Simulation summary

r2SCAN+SOC predicts that At1 Ba2 N2 (C2/c) has a calculated bandgap of 0.00 eV.
HSE06 predicts that Au1 Pd4 Sn1 (100) (C2/m) (16.7 Å slab) has a calculated bandgap of 0.00 eV.
HSE06 predicts that Nb1 Ni4 P2 (001) (P4_2/mnm) (8.8 Å slab) has a calculated bandgap of 0.00 eV.
AM05 predicts that Co1 Cu4 Ni1 (11-20) (P3m1) (7.5 Å slab) has a calculated bandgap of 0.00 eV.
HSEsol predicts that Ni6TiSiGe3 (P-6m2) has a calculated bandgap of 0.00 eV.
HISS predicts that the (001) surface of LaAl3O6 (C2/c) (8.2 Å film) has a calculated bandgap of 5.55 eV.
LDA gives H6 K1 Rh1 Sr1 (110) (F-43m) (8.1 Å slab) a calculated bandgap of 2.81 eV.
TM gives CaAgCu2Ni2 (Imm2) a calculated bandgap of 0.00 eV.